Computed values

rock-salt ZrN in Fm-3m, #225 by r2SCAN meta-GGA (remark: without LO-TO splitting) -> highest-frequency Γ mode without LO–TO splitting 487 cm⁻¹
TaHfC₂ in P4/mmm, #123 by DFT (PBE) (remark: without LO-TO splitting) -> highest-frequency Γ mode without LO–TO splitting 621 cm⁻¹
TiS₂ in P-3m1, #164, biaxial ε∥ = +3%, (0001) plane by GFN1-xTB (tight binding) (remark: doubtful: it relaxed to a cell whose proportions differ from the given one's by over 8%; without LO-TO splitting) -> highest-frequency Γ mode without LO–TO splitting 301 cm⁻¹
AlSc₂N₃ in P-3m1, #164 by optB86b-vdW (remark: without LO-TO splitting) -> highest-frequency Γ mode without LO–TO splitting 698 cm⁻¹
rutile SnO₂, biaxial ε∥ = +0.5%, (001) plane by rigid-ion Morse (force field) (remark: without LO-TO splitting) -> highest-frequency Γ mode without LO–TO splitting 846 cm⁻¹; vs experiment: unstrained SnO2 (rutile, P42/mnm): highest zone-centre phonon = 777 cm⁻¹ (single crystal, B2g mode)
B1 HfC, at 20 gigapascals by DFT (PBEsol) (remark: without LO-TO splitting) -> highest-frequency Γ mode without LO–TO splitting 517 cm⁻¹
NaCl-type YAs by rSCAN (remark: without LO-TO splitting) -> highest-frequency Γ mode without LO–TO splitting 177 cm⁻¹
AuCu3-type Sn₃La, +2.25% strain along the [001] axis, no transverse cell relaxation by PET-MAD-S 1.6 (machine-learned potential) (remark: without LO-TO splitting) -> highest-frequency Γ mode without LO–TO splitting 122 cm⁻¹